## dibismuth tetroxide [C2/c], ion: Li, by: interstitial, directions: 1
r2SCAN (on a learned potential's structures, which DFT didn't relax again where its forces were small, with any size correction from that potential's own relaxations) results
migration energy Em of Li_i along the easiest route: 0.8 eV

## MgSe [P63/mmc]
HSE results
calculated min. direct gap: 3.51 eV
calculated E_gap with SO coupling: 2.92 eV
observed: MgSe (zinc blende, F-43m): band gap 4.05 eV (300 K); MgSe (zincblende, F-43m): band gap 4.0 eV

## Ti₃CuAu₂ [Pmma]
GGA-PBEsol results
bulk modulus K: 153 GPa

## Be3N2 [R-3c]
r²SCAN results
shear modulus: 145 GPa
Young modulus: 356 GPa

## Mo₂Tc₂C₃ (10-10) surface [P-6m2]
r²SCAN results
E_surf: 3.34 J/m^2

## copper(I) perrhenate [P3₁21]
r²SCAN results
calculated Eg: 1.64 eV

## Mo₃Au₂N₂ [P6₃/mmc]
r²SCAN results
shear modulus: 78 GPa
Young modulus: 212 GPa

## LaBi₁₅W₈O₄₈ [P1]
r2SCAN+rVV10 results
shear modulus: 54 GPa
Young modulus: 128 GPa

## Pb₆Zr₁₅N₁₀ (0001) surface [P-3m1]
r²SCAN results
r2SCAN energy change on adsorption of H₂O without dissociation: -0.10 eV

## CdSe₂ [Pbca]
G0W0 with spin-orbit coupling results
calculated Eg: 1.47 eV

## CsPd₄S₂ [Cmmm]
r²SCAN results
shear modulus: 22 GPa
Young modulus: 58 GPa

## K₄Li₄Mo₃Se₇ [Fm-3m]
r²SCAN results
ρ: 3.97 g cm⁻³
energy relative to competing phases: 111 meV atom⁻¹
energy of cohesion: 3.53 eV/atom